Computed values

CsCl-type RuV was studied in r²SCAN, where its theoretical band gap equals 0.00 eV. In the lab, it shows a band gap of 0 eV (CsCl type, a metal, no gap). triclinic NbAsO3 (P-1) was studied in r²SCAN+rVV10, where its volume equals 14.2 Å³ per atom. Within r²SCAN, CaSi2Sb (P21) is found to have a density of 3.47 g/cm³, an energy above competing phases of 64 meV/atom, a cohesive energy of 3.98 eV/atom and a states at Fermi level of 0.11 per eV per atom. Within r²SCAN+U, rhombohedral Mo2Ru3KO14 (R-3m) is found to have a density of 4.28 g/cm³, an energy above competing phases of 69 meV/atom and a states at Fermi level of 0.09 per eV per atom. C14 Fe2Hf was studied in r²SCAN with spin-orbit coupling in second variation, where its orbital moment of the most magnetic atom in r2SCAN equals 0.039 μB. Within SCAN, orthorhombic AlAsO4 (Cmmm) is found to have a density of 5.15 g/cm³. When AlAsO4 (trigonal, P3121) is measured, the density is 3.36 g/cm³ (293 K, X-ray density). Within r²SCAN+rVV10, orthorhombic NiFeNbAs (Pnma) is found to have a theoretical band gap of 0.00 eV. orthorhombic AlPtCo (Cmcm) was studied in r²SCAN, where its magnetic moment equals 0.00 μB per atom. monoclinic InMg3Sr (C2/m) was studied in r²SCAN, where its density equals 3.25 g/cm³, its energy above competing phases equals 52 meV/atom, its cohesive energy equals 2.07 eV/atom and its states at Fermi level equals 0.32 per eV per atom. monoclinic MnBa2O3 (C2/c) was studied in r²SCAN+U, where its density equals 5.86 g/cm³ and its energy above competing phases equals -20 meV/atom. Within r²SCAN+U, orthorhombic Li2VPO4F2 (Pnma) is found to have a density of 3.22 g/cm³ and an energy above competing phases of 17 meV/atom. orthorhombic CrInO4 (Cmcm) (double counting: following, bands: r2scan, kelvin: 600) was studied in r²SCAN+DMFT at 600 K, where its magnetic ions' share of the states at the poorer edge of that gap equals 0.00 %. Within HSE, rhombohedral SnYON (R3m) is found to have a theoretical band gap of 2.33 eV. rhombohedral Fe2MnO4 (R-3) was studied in r²SCAN, where its theoretical least direct gap equals 1.76 eV. Within r²SCAN, monoclinic Hf2Se5 (P21/m) is found to have a density of 6.97 g/cm³, an energy above competing phases of 3 meV/atom and a cohesive energy of 4.95 eV/atom. Within PBEsol+DMFT at 600 K with a fixed double counting, tetragonal Mo8Ba8O23 (I4/mmm) (double counting: fixed, bands: pbesol, kelvin: 600) is found to have a magnetic ions' share of the states at the poorer edge of the gap by DMFT, taken as 0 if there is no gap or a wide band sets it of 0.00 %. the (110) monoclinic VSiO3 surface (C2/c) was studied in r²SCAN+U, where its surface energy equals 1.33 J/m². Within r²SCAN, tetragonal ScSi2O6 (I4/mcm) is found to have a volume of 10.2 Å³ per atom. Within r²SCAN, the (001) surface of Ti4O5 (I4/m) is found to have a work function of 2.01 eV. rhombohedral IrMg3O6 (R-3) was studied in HSE, where its magnetic moment equals 0.00 μB per atom. tetragonal SnAgCoGe2 (P-421m) was studied in r²SCAN, where its magnetic moment equals 0.00 μB per atom. TaNiB (P-62m) was studied in r²SCAN, where its shear modulus equals 148 GPa and its Young's modulus equals 379 GPa. Within r²SCAN+U+rVV10, tetragonal CrB2F8 (P42/m) is found to have a density of 2.91 g/cm³ and an energy above competing phases of 105 meV/atom. Bi2GeS5 (P21/c) was studied in r²SCAN+rVV10, where its magnetic moment equals 0.00 μB per atom. tetragonal PtFeMn2 (P4/mmm) was studied in r²SCAN, where its shear modulus equals 88 GPa and its Young's modulus equals 222 GPa. cubic Sc3Se3S (Pm-3m) was studied in r²SCAN+rVV10, where its theoretical band gap equals 0.00 eV. monoclinic V2RuO6 (P21/c) was studied in r²SCAN+U (remark: the magnetic order is undecided), where its largest atomic moment equals 0.93 μB, its magnetisation equals 0.26 T and its lead of parallel spins over the best other order equals -46 meV per magnetic atom. Within r²SCAN, trigonal RbAlSe2O8 (P-3) is found to have a volume of 14.9 Å³ per atom. Within r²SCAN+U, SrCuMn2O5 (Pbcn) is found to have a formation energy of -2.03 eV per atom. monoclinic Mg3NTe2 (C2/m) was studied in r²SCAN+rVV10, where its magnetic moment equals 0.00 μB per atom. Within PBEsol+DMFT at 600 K with a fixed double counting, paramagnetic, orthorhombic NiCa2Si3 (Fmmm) is found to have a paramagnet's gap by DMFT of 0.0 eV, a mass enhancement by DMFT of 1.07, an electronic heat capacity coefficient γ by DMFT, per formula unit of 6.3 mJ/(mol K²), a largest instantaneous local moment along one axis by DMFT of 0.92 μB and a paramagnet's largest lasting local moment along one axis by DMFT of 0.05 μB. tetragonal FeV2Ti5C8 (I4/mmm) was studied in r²SCAN, where its density equals 5.36 g/cm³, its energy above competing phases equals 141 meV/atom, its cohesive energy equals 6.77 eV/atom and its states at Fermi level equals 0.28 per eV per atom.